Computed values

Crystal	Case	Method	Upper cut-off frequency enclosing 50% of the integrated spectral thermal conductivity κ(ω) for 100 nm grains [1/cm]	Upper cut-off frequency enclosing 90% of the integrated spectral thermal conductivity κ(ω) for 100 nm grains [1/cm]
Rh2O3(II)-type Ga2O3	at 600 K	r²SCAN	109	309